Calculated properties

| Crystal | Symmetry | Functional | Result | experiment |
|---|---|---|---|---|
| tetragonal CuF₆KNi | P4/nmm, #129 | r²SCAN+U | volume 12.9 Å³ per atom | - |
| monoclinic N₂PTh₂ | C2/m, #12 | r2SCAN meta-GGA | volume 21.2 Å³ per atom | - |
| tetragonal BaCu₈P₄ | I4/m, #87 | DFT (PBE) | density 6.31 g/cm³; energy above competing phases -22 meV/atom; cohesive energy 3.69 eV/atom; states at Fermi level 0.32 per eV per atom | - |
| perovskite CeO₃Sc | - | r2SCAN meta-GGA | volume 13.1 Å³ per atom | - |
| PtAu2I2Cl2 | P-1 | r²SCAN+rVV10 | formation energy -0.23 eV per atom | - |
| hexagonal B₃Mn | P6̄m2, #187 | r2SCAN meta-GGA | formation energy -0.17 eV per atom | - |
| K2WBr6 | Fm-3m | DFT (PBE) | volume 33.3 Å³ per atom | - |
| tetragonal Cs₂GaInTe₄ | I4̄2m, #121 | r2SCAN meta-GGA | calculated band gap 1.45 eV | - |
| monoclinic Al₃Te₅Tl | Cm, #8 | HSEsol | formation energy -0.51 eV per atom | - |
| rock salt LaTe | Fm3̄m, #225 | DFT (PBEsol) | formation energy -1.60 eV per atom | formation enthalpy = -279.2 kJ/mol (298 K, Knudsen effusion mass spectrometry) |
| orthorhombic ClMnO₃ | Cmc2₁, #36 | DFT (PBE) | net magnetic moment 0.00 μB per atom | - |
| monoclinic AuPS₄ | C2/c, #15 | HSE06 hybrid DFT | calculated least direct gap 2.48 eV | - |
| hexagonal KMgP | P6₃/mmc, #194 | LAK | density 1.92 g/cm³ | - |
| tetragonal AgBr₄RbZn | I4̄, #82 | r2SCAN meta-GGA | volume 38.4 Å³ per atom | - |
| cubic Co₂FeHf | Fm3̄m, #225 | r2SCAN meta-GGA | bulk modulus 168 GPa | - |
| trigonal BaCaMg₄P₄ | P3̄m1, #164 | r2SCAN meta-GGA | formation energy -1.13 eV per atom | - |